Computed values

Al10Cu3GaO18 (space group #12) was studied in r2SCAN, without spin-orbit coupling, over all directions, where its electron effective mass m* equals 0.60 mₑ.

Ba4CsSn4 (space group #59) was studied in r2SCAN+rVV10 (remark: the magnetic order is undecided), where its largest site-resolved magnetic moment equals 0.08 μB, its saturation magnetisation μ_0M_s equals 0.02 T and its absolute value of the spin polarization at EF equals 25 %.

Hf3MoN6 (space group #206) was studied in r2SCAN meta-GGA, where its rigidity modulus equals 126 GPa and its Young modulus equals 322 GPa.

NiTh2S4 (space group P21) was studied in r2SCANh, where its theoretical lowest direct bandgap equals 1.65 eV, its bandgap calculated with spin–orbit coupling (SOC) equals 1.61 eV, its crystal density equals 7.19 g/cm³ and its decomposition energy ΔEd (compound minus competing phases) equals 84 meV per atom.